Computed values

B4C17Sc2Ti12W4 (0001) (R-3m) | r2SCAN | surface energy σ: 1.0 J/m^2
C3ScTa2 (C2/m) | r2SCAN | ΔEf: -0.8 eV/atom
Ba3MnO5 (I4/mcm) | r2SCAN | volumetric mass density: 5.84 g cm⁻³ | decomposition energy ΔEd (compound minus competing phases): 44 meV atom⁻¹ | E_coh: 5.27 eV/atom
Sr4BeSb2Te2 (P42/mmc) | r2SCAN+rVV10 | mean surface energy of the equilibrium morphology: 0.47 J/m^2 | percentage of total facet area from the dominant form in the equilibrium morphology: 70 % | particle flatness (Wulff model): 1 | degree of elongation of the equilibrium particle shape: 1.26 | formation energy of a 5 nm nanoparticle: -1.248 eV/atom
NiPd2Te2 (P21/m) | r2SCAN | ΔEf: -0.3 eV/atom
AlFe3N4 (P-4m2) | r2SCAN | calculated Eg: 0.6 eV
Sr3Y2Mo3O6N6 (Ia-3) | HSE06 | calculated Eg: 3.5 eV
CoLi3O8Sn2 (P-1) | HSE06 | calculated direct gap Eg^dir: 1.56 eV
O12ScY7 (21-1) (C2/c) | r2SCAN | ionization energy: 5.7 eV
Hf3N4Y (P63/mmc) | r2SCAN | B0: 243 GPa
Bi6GdGe4InTe15 (P3) | HSE06 | calculated Eg: 0.7 eV
BaTi2O5 (C2) | r2SCAN | total magnetic moment per atom: 0.0 μB/atom
LaCuAl3 (C2/m), interstitial H | r2SCAN | binding energy (BE) of one additional H atom: 0.95 eV | relaxation volume Ω_rel of an interstitial hydrogen atom: -1.1 Å3 | ΔM_tot of the cell on adding one H atom: 0.00 Bohr magnetons
Ag3Sb (P63/mmc) | PBEsol | volumetric mass density: 9.92 g cm⁻³ | decomposition energy ΔEd (compound minus competing phases): 18 meV atom⁻¹ | electronic density of states at the Fermi level N(EF): 0.28 per eV per atom; vs expt.: Ag3Sb (dyscrasite, Pmm2): density = 9.74 g/cm³
AlC2Zr4 (001) (Cmcm) | r2SCAN | surface energy σ: 1.9 J/m^2
NbRuSi2 (Pnma) | r2SCAN | volume per atom: 14 Å³/atom